With r2SCAN meta-GGA, we obtain for Sn5GaNiY2 (space group Amm2) a net magnetization of 0.0 Bohr magnetons per atom.